{"compound": "Cu2GaBSe4", "space_group": "I-4", "method": "DFT-PBEsol", "elastic modulus C33 [GPa]": 117.2, "elastic modulus C44 [GPa]": 50.92, "isotropic Poisson ratio (VRH)": 0.299, "isotropic aggregate V_P [km/s]": 4.861, "v_t (polycrystal) [km/s]": 2.604, "Debye characteristic temperature from elastic data [K]": 324.9}
{"compound": "La₂AsO₂", "space_group": "No. 139", "method": "DFT-PBEsol", "elastic modulus C33 [GPa]": 108.6, "elastic modulus C44 [GPa]": 16.59, "isotropic Poisson ratio (VRH)": 0.315, "isotropic aggregate V_P [km/s]": 4.184, "v_t (polycrystal) [km/s]": 2.176, "Debye characteristic temperature from elastic data [K]": 263.8}
{"compound": "In3As2S", "space_group": "P-3m1", "method": "hybrid DFT (HSE06)", "elastic modulus C33 [GPa]": 124.6, "elastic modulus C44 [GPa]": 38.35, "isotropic Poisson ratio (VRH)": 0.272, "isotropic aggregate V_P [km/s]": 4.376, "v_t (polycrystal) [km/s]": 2.447, "Debye characteristic temperature from elastic data [K]": 287.4}
{"compound": "Y₄Au₃Cd", "space_group": "No. 123", "method": "DFT-PBEsol", "elastic modulus C33 [GPa]": 108.8, "elastic modulus C44 [GPa]": 39.11, "isotropic Poisson ratio (VRH)": 0.327, "isotropic aggregate V_P [km/s]": 3.660, "v_t (polycrystal) [km/s]": 1.855, "Debye characteristic temperature from elastic data [K]": 217.5}
{"compound": "Ti₆Al₂N", "space_group": "No. 164", "method": "DFT-PBEsol", "elastic modulus C33 [GPa]": 277.4, "elastic modulus C44 [GPa]": 50.07, "isotropic Poisson ratio (VRH)": 0.389, "isotropic aggregate V_P [km/s]": 6.334, "v_t (polycrystal) [km/s]": 2.696, "Debye characteristic temperature from elastic data [K]": 369.8}
{"compound": "BaAlGa₂Si", "space_group": "No. 107", "method": "DFT-PBEsol", "elastic modulus C33 [GPa]": 114.1, "elastic modulus C44 [GPa]": 53.27, "highest phonon frequency at q = 0 for the cell used in the calculation [cm^-1]": 358.0, "BaGa₃Si–BaAl₃Si mixing energy (I4mm endmembers as reference) [meV/atom]": 3.450, "isotropic Poisson ratio (VRH)": 0.229, "isotropic aggregate V_P [km/s]": 4.708}
{"compound": "BaAu₂Si₂", "space_group": "No. 139", "method": "DFT-PBEsol", "elastic modulus C33 [GPa]": 142.2, "elastic modulus C44 [GPa]": 59.52, "isotropic Poisson ratio (VRH)": 0.289, "isotropic aggregate V_P [km/s]": 3.980, "v_t (polycrystal) [km/s]": 2.167, "Debye characteristic temperature from elastic data [K]": 262.5}
{"compound": "Zr₂NbC₂N", "space_group": "No. 164", "method": "DFT-PBEsol", "elastic modulus C33 [GPa]": 483.0, "elastic modulus C44 [GPa]": 210.2, "orientationally averaged unscreened plasma frequency [eV]": 5.132, "ħω_p,ab [eV]": 5.570, "Drude ħω_p (c-axis component) [eV]": 4.118, "directionally averaged resistivity–mean free path product [10⁻¹⁶ Ω m²]": 13.15}
{"compound": "Y₄CS₃", "space_group": "No. 139", "method": "DFT-PBEsol", "elastic modulus C33 [GPa]": 238.3, "elastic modulus C44 [GPa]": 49.66, "isotropic Poisson ratio (VRH)": 0.228, "isotropic aggregate V_P [km/s]": 6.341, "v_t (polycrystal) [km/s]": 3.765, "Debye characteristic temperature from elastic data [K]": 461.6}
{"compound": "V₂Al₃", "space_group": "No. 83", "method": "DFT-PBEsol", "elastic modulus C33 [GPa]": 192.3, "elastic modulus C44 [GPa]": 119.5, "isotropic Poisson ratio (VRH)": 0.262, "isotropic aggregate V_P [km/s]": 7.598, "v_t (polycrystal) [km/s]": 4.314, "Debye characteristic temperature from elastic data [K]": 590.7}
{"compound": "Y2Pt3PdZn2", "space_group": "P3m1", "method": "DFT-PBEsol", "elastic modulus C33 [GPa]": 196.0, "elastic modulus C44 [GPa]": 46.40, "isotropic Poisson ratio (VRH)": 0.342, "isotropic aggregate V_P [km/s]": 4.146, "v_t (polycrystal) [km/s]": 2.030, "Debye characteristic temperature from elastic data [K]": 258.5}
{"compound": "Zr₂CuAs₄", "space_group": "No. 115", "method": "DFT-PBEsol", "elastic modulus C33 [GPa]": 139.7, "elastic modulus C44 [GPa]": 69.59, "isotropic Poisson ratio (VRH)": 0.297, "isotropic aggregate V_P [km/s]": 5.218, "v_t (polycrystal) [km/s]": 2.806, "Debye characteristic temperature from elastic data [K]": 356.1}
{"compound": "HgSiAsH", "space_group": "P3m1", "method": "rev-vdW-DF2", "elastic modulus C33 [GPa]": 16.88, "elastic modulus C44 [GPa]": 3.00, "isotropic Poisson ratio (VRH)": 0.259}
{"compound": "Ti₃CN₂", "space_group": "No. 139", "method": "DFT (r2SCAN)", "elastic modulus C33 [GPa]": 551.8, "elastic modulus C44 [GPa]": 200.1, "isotropic Poisson ratio (VRH)": 0.208, "isotropic aggregate V_P [km/s]": 10.34, "v_t (polycrystal) [km/s]": 6.279, "Debye characteristic temperature from elastic data [K]": 967.6}
{"compound": "ZrNi₂Si₂", "space_group": "No. 139", "method": "DFT-PBEsol", "elastic modulus C33 [GPa]": 293.8, "elastic modulus C44 [GPa]": 103.7, "isotropic Poisson ratio (VRH)": 0.295, "isotropic aggregate V_P [km/s]": 6.799, "v_t (polycrystal) [km/s]": 3.668, "Debye characteristic temperature from elastic data [K]": 513.0}
{"compound": "CuAlI₄", "space_group": "No. 82", "method": "DFT-PBEsol", "elastic modulus C33 [GPa]": 21.25, "elastic modulus C44 [GPa]": 11.81, "isotropic Poisson ratio (VRH)": 0.191, "isotropic aggregate V_P [km/s]": 2.003, "v_t (polycrystal) [km/s]": 1.238, "Debye characteristic temperature from elastic data [K]": 123.3}
{"compound": "ReIn", "space_group": "No. 191", "method": "hybrid DFT (HSE06)", "elastic modulus C33 [GPa]": 295.6, "elastic modulus C44 [GPa]": 50.67, "isotropic Poisson ratio (VRH)": 0.296, "isotropic aggregate V_P [km/s]": 4.762, "v_t (polycrystal) [km/s]": 2.564, "Debye characteristic temperature from elastic data [K]": 312.6}
{"compound": "Zr3NiAgCuAl3", "space_group": "P-6", "method": "DFT-PBEsol", "elastic modulus C33 [GPa]": 176.1, "elastic modulus C44 [GPa]": 101.4, "isotropic Poisson ratio (VRH)": 0.289, "isotropic aggregate V_P [km/s]": 5.855, "v_t (polycrystal) [km/s]": 3.190, "Debye characteristic temperature from elastic data [K]": 414.6}
{"compound": "K₂SeCl₄", "space_group": "No. 139", "method": "vdW-DF2", "elastic modulus C33 [GPa]": 25.44, "elastic modulus C44 [GPa]": 6.73, "isotropic Poisson ratio (VRH)": 0.280, "isotropic aggregate V_P [km/s]": 3.386, "v_t (polycrystal) [km/s]": 1.871, "Debye characteristic temperature from elastic data [K]": 198.3}
{"compound": "GaVO4", "space_group": "I-4", "method": "DFT (r2SCAN)", "elastic modulus C33 [GPa]": 38.92, "elastic modulus C44 [GPa]": 4.10, "isotropic Poisson ratio (VRH)": 0.131}
{"compound": "Ti₂CuAl₅", "space_group": "No. 123", "method": "DFT-PBEsol", "elastic modulus C33 [GPa]": 192.6, "elastic modulus C44 [GPa]": 72.68, "isotropic Poisson ratio (VRH)": 0.244, "isotropic aggregate V_P [km/s]": 7.173, "v_t (polycrystal) [km/s]": 4.171, "Debye characteristic temperature from elastic data [K]": 555.3}
{"compound": "Be₅Hf", "space_group": "No. 191", "method": "DFT-PBEsol", "elastic modulus C33 [GPa]": 286.5, "elastic modulus C44 [GPa]": 167.7, "isotropic Poisson ratio (VRH)": 0.152, "isotropic aggregate V_P [km/s]": 6.941, "v_t (polycrystal) [km/s]": 4.447, "Debye characteristic temperature from elastic data [K]": 675.2}
{"compound": "Sn₂GePb₂", "space_group": "No. 166", "method": "DFT-PBEsol", "elastic modulus C33 [GPa]": 69.76, "elastic modulus C44 [GPa]": 14.10, "isotropic Poisson ratio (VRH)": 0.319, "isotropic aggregate V_P [km/s]": 2.945, "v_t (polycrystal) [km/s]": 1.520, "Debye characteristic temperature from elastic data [K]": 155.2}
{"compound": "Fr2PI5", "space_group": "I4mm", "method": "DFT-PBEsol", "elastic modulus C33 [GPa]": 14.68, "elastic modulus C44 [GPa]": 7.48, "highest phonon frequency at q = 0 for the cell used in the calculation [cm^-1]": 317.2, "isotropic Poisson ratio (VRH)": 0.272, "isotropic aggregate V_P [km/s]": 1.793, "v_t (polycrystal) [km/s]": 1.003}
{"compound": "BaRh2AsP", "space_group": "I4mm", "method": "DFT-PBEsol", "elastic modulus C33 [GPa]": 108.9, "elastic modulus C44 [GPa]": 39.48, "orientationally averaged unscreened plasma frequency [eV]": 4.138, "ħω_p,ab [eV]": 4.167, "Drude ħω_p (c-axis component) [eV]": 4.079, "directionally averaged resistivity–mean free path product [10⁻¹⁶ Ω m²]": 14.43}
{"compound": "Co₂Ga₂Ge", "space_group": "No. 164", "method": "DFT-PBEsol", "elastic modulus C33 [GPa]": 306.9, "elastic modulus C44 [GPa]": 76.76, "isotropic Poisson ratio (VRH)": 0.290, "isotropic aggregate V_P [km/s]": 5.704, "v_t (polycrystal) [km/s]": 3.101, "Debye characteristic temperature from elastic data [K]": 435.8}
{"compound": "Mg₄RhCu", "space_group": "No. 97", "method": "DFT-PBEsol", "elastic modulus C33 [GPa]": 123.5, "elastic modulus C44 [GPa]": 37.43, "isotropic Poisson ratio (VRH)": 0.274, "isotropic aggregate V_P [km/s]": 5.281, "v_t (polycrystal) [km/s]": 2.947, "Debye characteristic temperature from elastic data [K]": 373.9}
{"compound": "YAlO₂S", "space_group": "No. 99", "method": "DFT-PBEsol", "elastic modulus C33 [GPa]": 177.4, "elastic modulus C44 [GPa]": 48.37, "isotropic Poisson ratio (VRH)": 0.268, "isotropic aggregate V_P [km/s]": 7.243, "v_t (polycrystal) [km/s]": 4.081, "Debye characteristic temperature from elastic data [K]": 556.0}
{"compound": "Al₄NP₂As", "space_group": "No. 115", "method": "DFT-PBEsol", "elastic modulus C33 [GPa]": 117.7, "elastic modulus C44 [GPa]": 58.96, "isotropic Poisson ratio (VRH)": 0.286, "Vickers hardness predicted by an empirical model [GPa]": 7.372, "isotropic aggregate V_P [km/s]": 7.342, "v_t (polycrystal) [km/s]": 4.022}
{"compound": "Y₃IrNi₂Al₃", "space_group": "No. 189", "method": "DFT-PBEsol", "elastic modulus C33 [GPa]": 136.3, "elastic modulus C44 [GPa]": 51.83, "isotropic Poisson ratio (VRH)": 0.356, "isotropic aggregate V_P [km/s]": 4.775, "v_t (polycrystal) [km/s]": 2.256, "Debye characteristic temperature from elastic data [K]": 287.6}
{"compound": "ZnSe2C2O6F6", "space_group": "R-3", "method": "HSE06+D3(BJ)", "elastic modulus C33 [GPa]": 19.98, "elastic modulus C44 [GPa]": 4.12, "highest phonon frequency at q = 0 for the cell used in the calculation [cm^-1]": 1231, "isotropic Poisson ratio (VRH)": 0.237}
{"compound": "Ba₂AlTaO₆ (barium aluminum tantalate)", "space_group": "No. 123", "method": "DFT-PBEsol", "elastic modulus C33 [GPa]": 248.1, "elastic modulus C44 [GPa]": 124.0, "isotropic Poisson ratio (VRH)": 0.228, "isotropic aggregate V_P [km/s]": 6.563, "v_t (polycrystal) [km/s]": 3.896, "Debye characteristic temperature from elastic data [K]": 550.5}